DFT results

[r2SCAN+U] NaCeCdCl6 in P-31c, #163: magnetic moment per atom = 0.11 μ_B/atom
[r2SCAN+rVV10] NaNpBr5 in C2/c, #15: distance between the nearest neptunium and bromine atoms = 2.71 Å, distance between the nearest sodium and bromine atoms = 2.90 Å
[r2SCAN+rVV10] La6BiAs2S3 in C2/m, #12: Fermi-level DOS including spin-orbit effects = 0.39 per eV per atom
[r2SCAN+U] BaAg2NiF6 in P2_1/c, #14: effective hole mass parallel to b = 3.4 m_e, effective mass of holes at 19° to the a-axis = 6.5 m_e, effective hole mass along a direction tilted 19° from the normal to the a–b plane = 33 m_e
[r2SCAN shifted to the HSE06 gap] Ba2HCl2F in P4/nmm, #129: long-wavelength refractive index = 1.76, ion-clamped dielectric constant = 3.09, n(589 nm) = 1.79, birefringence Δn at long wavelengths = 0.007, birefringence (λ = 589 nm) = 0.007, Abbe no. = 40
[DFT-r2SCAN] Y6FeGa2 in P-62m, #189: V/N = 25.9 Å^3/atom
[DFT-r2SCAN] Sc4Rh2Pd in R-3m, #166: real part of the relative permittivity at 633 nm = -2.1, imaginary relative permittivity (2nk) at 633 nm = 16
[DFT-r2SCAN] AgPdPtF6 in P42nm: conduction-band effective mass = 1.60 m_e
[r2SCAN+rVV10] C9H14BrCl3 in P-1, #2: energy above hull (E_hull) = 95 meV atom⁻¹, cohesive energy = 4.17 eV per atom, ρ_calc = 1.87 g/cm3
[DFT-r2SCAN] Ti4SiC2 in Cmcm, #63: elastic constant C11 = 330 GPa, elastic constant C12 = 133 GPa, elastic constant C13 = 117 GPa, elastic constant C22 = 296 GPa, elastic constant C23 = 131 GPa, elastic constant C33 = 317 GPa
[DFT-r2SCAN] Nb3Mn7FeIn in P3m1: density of electronic states at εF = 0.79 per eV per atom
[r2SCAN+rVV10] BaPdBi in P6_3/mmc, #194: 5d-projected local density of states at the Fermi level per eV per barium atom = 0.42, 4d-projected local density of states at the Fermi level per eV per palladium atom = 0.67, 6s-projected local density of states at the Fermi level per eV per bismuth atom = 0.020, 6p-projected local density of states at the Fermi level per eV per bismuth atom = 1.38
[DFT-r2SCAN] LaEuAu2 in P2_1/m, #11: ΔHf = -0.88 eV per atom
[r2SCAN+rVV10] NH4Li(NH3)4PNH2S3·NH3 in P-1, #2: VB1–VB2 splitting = 0.00 eV
[r2SCAN shifted to the HSE06 gap + spin-orbit coupling] Pb(SeH)I in P63mc: calculated absorption threshold measured from the band-gap energy = 0.78 eV, energy at which direct absorption first reaches 10 per micrometre = 2.74 eV, coefficient of direct absorption for 589 nm light = 0.00 per μm, maximum theoretical PV efficiency for a 0.5-micrometer-thick absorber (direct absorption only) = 7.4 %
[r2SCAN+rVV10] Tl2CeCl6 in P21/c: mean net atomic charge of Tl from Bader analysis = 0.78 e, mean net atomic charge of Ce from Bader analysis = 2.18 e, mean net atomic charge of Cl from Bader analysis = -0.62 e
[DFT-r2SCAN] YAl4 in Imma: real part of the relative permittivity at 633 nm = -8.4, imaginary relative permittivity (2nk) at 633 nm = 39
[r2SCAN+rVV10] Rb2Sc2As2O in I4/mmm, #139: rubidium 4p occupation number per atom = 6.0, mean energy of the filled rubidium 4p states measured from the valence band edge = -11.82 eV, scandium 3d occupation number per atom = 1.5, mean energy of the filled scandium 3d states measured from the valence band edge = -2.63 eV, arsenic 4s occupation number per atom = 1.7, mean energy of the filled arsenic 4s states measured from the valence band edge = -9.58 eV
[r2SCAN+rVV10] NiB12H12 in C2/c, #15 (remark: elastically unstable): ρ_calc = 1.44 g/cm3
[DFT-r2SCAN] AuP in Imma, #74: VB1–VB2 splitting = 1.63 eV
[DFT-r2SCAN] Na2Cr2SnS6 in C2/m, #12: sodium electric field gradient (Vzz) = -0.41 ×10²¹ V/m², sodium electric field gradient (EFG) asymmetry parameter = 0.13, absolute value of the nuclear quadrupole coupling constant of sodium = 1.04 MHz, highest NQR transition frequency for Na = 0.523 MHz, chromium electric field gradient (Vzz) = 0.41 ×10²¹ V/m², chromium electric field gradient (EFG) asymmetry parameter = 0.23
[r2SCAN+U+rVV10] Cu5MgCl12 in C2/m: magnetic moment per atom = 0.00 μ_B/atom
[r2SCAN+U] perovskite NaUO3: conduction-band effective mass along c = 2.9 m_e, conduction-band effective mass along a = 3.0 m_e, electron effective mass me* along the b direction = 3.2 m_e
[DFT-r2SCAN] Ho4GaSbS9 in Aea2, #41: hole effective mass along the a axis = 1.4 m_e, effective hole mass parallel to b = 2.4 m_e, hole effective mass along [001] = 5.6 m_e
[r2SCAN+rVV10] K2TcBr2Cl4 in C2/m, #12: distance between the nearest technetium and chlorine atoms = 2.36 Å, distance between the nearest technetium and bromine atoms = 2.52 Å, distance between the nearest potassium and chlorine atoms = 3.29 Å
[DFT-r2SCAN] Ti4In3 in P6/mmm, #191: 3d-projected local density of states at the Fermi level per eV per titanium atom = 0.66, 5s-projected local density of states at the Fermi level per eV per indium atom = 0.014, 5p-projected local density of states at the Fermi level per eV per indium atom = 0.081
[DFT-r2SCAN] Ca3Ge(SO4)2(OH)6·3H2O in P63/mmc: density of states effective mass for electrons = 0.55 m_e, 300 K effective density of conduction-band states NC = 1e+19 cm^-3, spacing of the two lowest CBs = 1.04 eV, hole eff. mass = 4.5 m_e, density of states effective mass of holes = 5.8 m_e, NV (300 K) = 3.5e+20 cm^-3
[DFT-HSE06] Na2Co2MnO6 in C2/m, #12: calculated Eg (direct) = 3.76 eV
[DFT-r2SCAN] BaRhIn5 in P4/mmm, #123: unscreened free-electron (Drude) plasma energy = 4.69 eV, lowest bare plasma energy over all polarisations = 4.18 eV, lowest plasmon energy = 11.27 eV, −ε′/ε″ (633 nm) = 0.62, solar absorptance of an opaque sample = 34 %, daylight transmission at 10 nm thickness = 26 %
[DFT-HSE06] BiMn2ScO6 in R3, #146: calculated Eg (direct) = 1.78 eV
[DFT-r2SCAN] Ca2MgPuO6 in P2_1/c, #14: calculated band-gap energy = 0.69 eV
[DFT-r2SCAN] MgCuAgGa in F-43m, #216: elastic constant C11 = 107 GPa, elastic constant C12 = 86.4 GPa, elastic constant C44 = 51.6 GPa